* Mo2SSe2Te [Cm]: r2SCAN+D3(BJ) calculated minimum direct band gap 1.267 eV
* lanthanum gallium germanide (La3Ga2Ge4), (001)-oriented film, slab thickness of about 8 Å, surface indexed in the ordered cell: optB88-vdW vacuum work function 4.0 eV
* Ba2Cu2Cd2S5 [C2/m]: PBEsol CBM effective mass 0.24 m_0
* indium mononitride [F-43m], Er on the In site, sublattice concentration 1/16: r2SCAN total spin magnetic moment of the cell 3.074 μ_B, maximum site-projected spin moment 2.969 μ_B
* BeZnTeSe [Pmc21]: PET-MAD-S 1.6+D3(BJ) (machine-learned potential) isotropic aggregate VS 2.585 km s⁻¹, Debye temperature from elastic constants 304.2 K
* La6GeAs3S2 [P-1], Si on the As site (site 2 of 2), sublattice concentration 1/9: r2SCAN a 4.335 Å, b-axis length 8.672 Å, unit-cell edge length c 9.677 Å, mean dopant-site bond length (CN = 6) 3.047 Å, lattice volume change on a per-atom basis 0.330 %
* magnesium tin zinc oxide (MgSn4ZnO6) [Cm], 2D sheet, 1-layer: r2SCAN (remark: doubtful: it includes the strain energy of another functional's geometry) ΔHf -1.5 eV/atom
* Ge7Si [P21/m]: HSEsol calculated maximum gap around the Fermi energy 0.509 eV, calculated ε(lowest unoccupied) − ε(highest occupied) 0.509 eV
* Ag2SiS3 [Cmc2_1], Fe on the Si site, sublattice concentration 1/6: PBEsol energy of substitution 1.5 eV
* Ta5W4Al [P4/mmm]: PBEsol mean atomic volume 17 Å³ per atom
* intermetallic TiNbMo [P3m1]: HSE06 density of states within about 0.2 eV of the Fermi energy 0.824 states/eV per atom, mean Fermi speed 4.289 10⁵ m/s
* strontium gallium nitride (Sr6Ga5N) [R-3c], neutral Sr monovacancy, vs. pure elements, 24 atoms/cell: SevenNet-0 (machine-learned potential) formation energy E_f 1.3 eV
* YCd2SbO6 [R3], Mo on the Sb site, sublattice concentration 1/4: r2SCAN+D3(BJ)-ATM total spin magnetic moment of the cell 0.984 μ_B, maximum site-projected spin moment 0.613 μ_B
* magnesium lead sulfide (MgPbS2) [R-3m], (11-20) surface, t_film = 3.9 Å: LDA E_vac − E_VBM 5.5 eV
* intermetallic Sr2Ca2Mg(110) surface [I4/mmm], t_film = 8.8 Å: HSE06 (remark: doubtful) density of states within about 0.2 eV of the Fermi energy 0.958 states/eV per atom
* zinc gallium aluminum sulfide (ZnGaAlS4) [I-4], Au on the Zn site, sublattice concentration 1/5: r2SCAN total spin magnetic moment of the cell 1 μ_B, maximum site-projected spin moment 0.272 μ_B